CaRhSiN (space group P4/nmm), (100) surface, 5.8 Å film; HISS+SOC; computed VBM–CBM gap 0.00 eV
monoclinic NbSn2S6 (niobium tin sulfide) (space group No. 12); HSE06+D3(BJ); computed VBM–CBM gap 0.00 eV
WTi2VC4 (tungsten titanium vanadium carbide), (11-20) film, ~8 Å thick, outermost Ti replaced by Nb; HSE06; computed VBM–CBM gap 0.00 eV
orthorhombic InGa4P2N2Sb (space group No. 44); HSE06; computed VBM–CBM gap 0.00 eV
tetragonal Tl2SeCl2Br4(101) surface (space group No. 87), 11.6 Å thick film; HSE06; computed VBM–CBM gap 2.67 eV
SrGaP (space group Pnma); HISS+SOC; computed VBM–CBM gap 0.00 eV
monoclinic Cu2RuPtZn intermetallic (space group No. 5); r2SCAN+SOC; computed VBM–CBM gap 0.00 eV
tetragonal Nb5Te4 (niobium telluride) (space group No. 87), (101) face, 10.3 Å thick film; r2SCAN; computed VBM–CBM gap 0.00 eV
PdNi5 (space group P-62m), (10-10) surface, 15.1 Å film; PBEsol; computed VBM–CBM gap 0.00 eV
monoclinic Li4Al2GaBSe8 (space group No. 5); GW (G0W0 from r2SCAN); computed VBM–CBM gap 4.13 eV
trigonal SrRuFeO6 (strontium ruthenium iron oxide) (space group No. 149), (11-20) face, 10.1 Å thick film; HSE06; computed VBM–CBM gap 1.81 eV
tetragonal Cd6NiPtAu4 intermetallic (space group No. 139); SCAN; computed VBM–CBM gap 0.00 eV
monoclinic HfTa2TiSe8 (hafnium tantalum titanium selenide) (space group No. 8), sheet, layer count 2; rVV10; computed VBM–CBM gap 0.00 eV
cubic V4Co3Ru intermetallic (space group No. 229); HSEsol; computed VBM–CBM gap 0.00 eV
tetragonal Sc4Pd5Ag intermetallic (space group No. 123); HSE06; computed VBM–CBM gap 0.00 eV
CsTl2NbTe4 (space group I-42m), (100) surface, 20.5 Å film; HSE06; computed VBM–CBM gap 1.86 eV